r2SCAN+rVV10 run on MeOH adsorbed on α-cristobalite SiO2(101) with 2.4 OSiMe3 and 2.4 OH per nm², non-dissociative adsorption, θ = 0.61 nm⁻² (remark: not checked against measurements; one of several forms of this termination) finished: adsorption energy, defined as E(adsorbate/surface) − E(surface) − E(free adsorbate) = -0.77 eV
RPBE//rev-vdW-DF2 run on adsorbed SiH3N(CH3)2 on Mo(110) (remark: the same calculation in rev-vdW-DF2 missed its lab check; some starts fell apart, so it may be short-lived) finished: energy of adsorption (negative = exothermic) = -1.75 eV, formation energy relative to CH4(g), NH3(g), SiH4(g) and H2(g) = 0.38 eV
HSE06-D3//r2SCAN+rVV10 run on Al(OMe)3 adsorbed on hydroxylated α-Al2O3(0001), with 15.3 bridging OH per nm², non-dissociative adsorption, θ = 0.73 nm⁻² (remark: not checked against measurements; counts from the monomer, though the vapour can be largely dimers) finished: adsorption energy, defined as E(adsorbate/surface) − E(surface) − E(free adsorbate) = -2.77 eV
RPA+rSE@PBEsol//r2SCAN+rVV10 run on H2O/m-HfO2(-111) (clean surface), non-dissociative adsorption, θ = 0.76 nm⁻² (remark: not checked against measurements; at best metastable, as a reacted form is lower in r2SCAN+rVV10) finished: adsorption energy, defined as E(adsorbate/surface) − E(surface) − E(free adsorbate) = -1.38 eV
rev-vdW-DF2//r2SCAN+rVV10 run on β-Si3N4(0001) with 6.0 NH2 and 6.0 NH per nm² and atomic H adsorbed, surface coverage 0.67 /nm² (remark: not checked against measurements; a self-trapped state could be lower) finished: adsorption energy, defined as E(adsorbate/surface) − E(surface) − E(free adsorbate) = -0.49 eV, adsorption energy per half H2 molecule consumed, free H2 as reference = 1.94 eV
ωB97M-V//r2SCAN+rVV10 run on MgCp2 adsorbed on bare Si(100), with buckled dimers (p(2×2)), coverage 0.85 per nm², intact (remark: the same calculation in r2SCAN+rVV10 missed its lab check; partly dissociated, with a bond stretched by over 18%) finished: adsorption energy, defined as E(adsorbate/surface) − E(surface) − E(free adsorbate) = -2.26 eV
rev-vdW-DF2 run on CH3/Ru(0001) with 6.9 CH3 nm⁻² preadsorbed, 1.02 nm² surface supercell (remark: this method missed its lab check on clean surfaces) finished: energy of adsorption (negative = exothermic) = -2.02 eV, ΔΔE_ads vs. clean surface (positive = weaker binding) = 0.46 eV